Computed values

Compound; Symmetry; System; Functional; Remark; Result
Pb2HfZrO6; R-3; -; SCAN; -; "hole effective mass (harmonic mean over directions) 0.730 m_e; 50th-percentile optical transition energy 6.498 eV"
AlGaP2Te4Se4; P1; -; N12-SX; doubtful; hole effective mass (harmonic mean over directions) 0.507 m_e
tetragonal CdBeGe2As4; I-4; -; LMBJ; -; hole effective mass (harmonic mean over directions) 0.185 m_e
Ga2AlAsS3; Cm; -; r2SCAN; doubtful; hole effective mass (harmonic mean over directions) 0.715 m_e
Ga5P2As2Sb; Cm; -; PBEsol; -; hole effective mass (harmonic mean over directions) 0.104 m_e
monoclinic PbY2Te4; C2/m; -; r2SCAN; -; hole effective mass (harmonic mean over directions) 0.516 m_e
SrCaAs2P4; P1; -; r2SCAN+D3(BJ); -; hole effective mass (harmonic mean over directions) 0.475 m_e
As2S2Se; P21/c; -; GLLB-SC; doubtful; hole effective mass (harmonic mean over directions) 0.920 m_e
monoclinic Cd2Cs2SPo2; C2/m; -; r2SCAN; -; hole effective mass (harmonic mean over directions) 0.442 m_e
triclinic Zn2Ag3CuSi2S8; P1; -; r2SCAN; -; "hole effective mass (harmonic mean over directions) 0.905 m_e; mixing enthalpy with respect to Pmn21 Cu2ZnSiS4 and Pmn21 Ag2ZnSiS4 10.64 meV per atom"
trigonal ordered Sn0.75Si0.25O2; P3m1; -; MS2; -; hole effective mass (harmonic mean over directions) 3.080 m_e
Ba2La2CoTe2O12; R-3; -; r2SCAN+rVV10; doubtful; hole effective mass (harmonic mean over directions) 7.176 m_e
In4Se3S; P2/m; sheet, 1 layer; HSE12s; doubtful; hole effective mass (harmonic mean over directions) 3.765 m_e
monoclinic Ga2Zn2N2SO; Pm; -; PBEsol+D3(BJ); doubtful: the gap is so narrow that the bands may be inverted; hole effective mass (harmonic mean over directions) 0.319 m_e
tetragonal Sr2GeO4; I4/mmm; -; rSCAN; doubtful; hole effective mass (harmonic mean over directions) 1.367 m_e
B4P2AsSb; R3m; -; LDA; -; hole effective mass (harmonic mean over directions) 0.307 m_e